Calculated properties

| compound | space group | case | method | remark | result |
|---|---|---|---|---|---|
| gaseous As(SiMe3)Cl2 | - | name: dichloro(trimethylsilyl)arsine | ωB97X-D3(BJ) | - | zero-point energy 3.140 eV |
| BaGaGe | #194 | r2SCAN lattice parameters and atomic positions | r2SCAN + Boltzmann transport with a constant mean free path | this method missed its lab check | apparent carrier density from the size of the mean Hall coefficient at 295 K 1.95 ×10²² cm⁻³; Hall mobility at 295 K per nm of mean free path 1.28 cm²/(V s) |